First-principles data

Task: estimate the r2SCAN on HSE06 geometries result for Ca on Al's site in alpha-Al2O3 (R-3c) (charge 0, spin 1/2, about C1 symmetry, nucleus: O with 3 Al at 1.86 to 1.96 Å, 1 O at 2.12 Å and 1 Ca at 2.15 Å, with the most spin).
Answer: e²qQ/h for ¹⁷O -6.27 MHz and spin density integrated over the atom's Voronoi cell 0.427 electrons

Q: What does r2SCAN on HSE06 geometries give for a Cu interstitial defect next to substitutional La on the Hf site (Cu_{i}–La_{Hf}) in monoclinic HfO2 (P21/c) (charge +1, spin 1/2, about C1 symmetry, nucleus: O with 1 Cu at 1.91 Å, 2 Hf at 2.06 to 2.17 Å and 1 La at 2.34 Å, 1.91 Å from the atom with the most spin)?
A: The e²qQ/h for ¹⁷O is -4.25 MHz and the spin density integrated over the atom's Voronoi cell is 0.101 electrons.